Calculated properties

At the HSE06 + SOC level, Si/Si0.5625Ge0.40625Sn0.03125, (001) orientation, at the in-plane lattice constant of Si shows an electron barrier from the first layer into the second of 0.130 eV, a hole barrier from the first layer into the second of -0.534 eV, a calculated first layer's gap of 1.123 eV and a calculated second layer's gap of 0.719 eV.